Calculated properties

PBEsol run on D022 VAl3, -1.6% axial strain in the [110] direction finished: mean magnitude of the group velocity on the Fermi surface = 2.165 10⁵ m/s, strain energy = 3.613 meV per atom, stress along the uniaxial loading direction (positive for tension) = -5.157 GPa